Simulation summary

Calculations on the reaction Co(iPr-amd)2* → Co(iPr-amd)* + iPr-amd* on Co/Si-terminated CoSi(100) precovered with 1.9 N(CH3)2 per nm² (1.56 nm² cell, iPr-amd: N,N'-diisopropylacetamidinate) with r2SCAN+rVV10//rev-vdW-DF2 (remark: the same calculation in rev-vdW-DF2 missed its lab check on clean surfaces' barriers; the barrier may be far too high, as the path may not begin at the reactant's lowest pose; the surface itself rearranges; the energy of spin polarization is rev-vdW-DF2's; the layer rearranges into a higher form than its reference, and a lower one may exist; the clean surface was searched harder than the layer; only an estimate, as no saddle converged; the slab's lower magnetic state isn't used; may be off by tenths of an eV, from the treatment of spin; may be bound too weakly, as this method favours another spin; the clean surface's value is doubtful; it binds differently on the clean surface) yield an energy of the transition state less that on the clean surface, both relative to the gas of 3.97 eV.
With rev-vdW-DF2, we obtain for a single Pb adatom on bare tetragonal W2N(001), of the β-Mo2N type (remark: the surface is metastable, as it has a lower form) a distance to the nearest N atom (at the easiest hop's saddle) of 2.62 Å, a height above the clean surface's outermost atom (at the easiest hop's saddle) of 2.17 Å, a Bader charge (at the easiest hop's saddle) of 0.16 e and a magnitude of its Hirshfeld spin moment (at the easiest hop's saddle) of 0.00 μB.
Calculations on a Ga atom (bonded to 4 O; 3.19 Å from the defect) at an O vacancy (charge +2; the missing O was bonded to 4 Ga; nearest metals Ga at 2.1 Å, Ga at 2.3 Å, Ga at 2.4 Å, Ga at 2.7 Å and Ga at 3.1 Å) in non-crystalline In-Ga oxide of metal composition In:Ga = 1:5 with LAK on r2SCAN geometries (remark: such values missed their lab check; a learned potential made the glass; includes a lasting rearrangement of the glass; the sign means little, as η is near 1) yield a quadrupole coupling C_Q of ⁷¹Ga of 20.4 MHz.
Calculations on the homogeneous gas-phase protolytic reaction between WOClI3 and HI producing WOI4 and HCl with r2SCAN-D4//ωB97X-D3(BJ) (remark: the same calculation in ωB97M-V missed its lab check on transition metals' reaction enthalpies) yield a reaction enthalpy at 298 K of 10.6 kJ/mol.
Calculations on a Zn atom (bonded to 4 O; 3.65 Å from the defect) at an O vacancy holding one H (charge -1; as H on metal; the missing O was bonded to 2 In and 2 Zn; nearest metals Zn at 1.8 Å, In at 2.3 Å, In at 2.4 Å, Zn at 2.7 Å and Zn at 3.6 Å) in amorphous In-Zn oxide (In:Zn = 1:5) with r2SCAN (remark: not checked against measurements; a learned potential made the glass; it may ionize in a larger cell; metals trap two of the electrons, and in HSE06 such forms are almost never as stable as charge +1; without the cell's charged background, about 0.2 eV higher per unit of positive charge; with the core hole its sign may differ) yield an initial-state Zn 1s binding-energy shift (relative to its element's mean in the defect-free film) of 0.30 eV and an initial-state Zn 1s binding-energy shift (relative to the same atom without the defect) of 0.33 eV.
With PBEsol, we obtain for Ta60C15N25 with an amorphous structure (liquid-quenched) (remark: a learned potential made the glass) a density of states at the Fermi level of 0.41 states/(eV atom).
With r2SCAN on r2SCAN+rVV10 geometries, we obtain for a P atom (bonded to 3 H, and to Ge of the surface) of intact adsorbed PH3 on clean (100) surface of germanium with p(2×2) ordering of buckled dimers (surface coverage 0.78 nm⁻²) a Bader charge of P (ground state) of 1.48 e, a Bader charge of P (with the core hole, counting its charge) of 0.20 e and an adsorbate's gain of Bader electrons with the core hole (which overstates the charge transfer) of 0.54.
With PBEsol + defect scattering theory, we obtain for the rearranged defect that began as N on Nb's site in Nb3Al (space group Pm-3n) (remark: not checked against measurements; the lattice has imaginary phonons in one or more functionals; may not be converged with the cell's size; a host atom left its site as it relaxed; may depend on the cell's size) a residual resistivity in the dilute limit of 63.1 μΩ cm per at.%.
With r2SCAN on r2SCAN+rVV10 geometries, we obtain for a surface Al atom (bonded to 3 O, and to Cl of the adsorbate; 0.2 Å below the adsorbate-free surface's top heavy atom) beside reacted ZrCl4 (split into Cl3Zr (on Al and O) and Cl (on Al)) on bare amorphous Al2O3 (coverage 0.90 per nm²) (remark: one small patch, and a learned potential made the glass; other products may be lower) a Bader charge of Al (ground state) of 2.46 e and a Bader charge of Al (with the core hole, counting its charge) of 2.86 e.
With r2SCAN on r2SCAN+rVV10 geometries, we obtain for one H2O molecule in amorphous Hf2Si2O5N2 network (energetically preferred site in one glass model, centered 2.17 Å from the nearest atom of the unperturbed network, closest approach H–O at 1.76 Å) (remark: not checked against measurements; a learned potential made the glass; for the intact gas, which may also react with the glass) a solution energy (from the free gas, negative if bound) of -0.64 eV.
With r2SCAN+rVV10, we obtain for the band of the C-O stretch of CO bonded to W (the higher in wavenumber of 2 such; one mode per cell) at the reacting site before the step W(CO)5* → W(CO)4* + CO* (earlier: W(CO)6 dissociates at its bond to CO) on bare Ru(0001) (1.0 nm² cell) (remark: not checked against measurements) an infrared intensity (per cell, field normal to the surface) of 700 km/mol.
With PBEsol, we obtain for CoFe (space group No. 221) (under uniaxial tension along [100], all other stress components relaxed) a transverse strain (perpendicular to the load and to [010], at 12.5% tensile strain) of -5.0 %, a transverse strain (perpendicular to the load and to [010], at 13.1% tensile strain) of -5.3 %, a transverse strain (perpendicular to the load and to [010], at 13.8% tensile strain) of -5.6 % and a transverse strain (perpendicular to the load and to [010], at 15% tensile strain) of -6.3 %.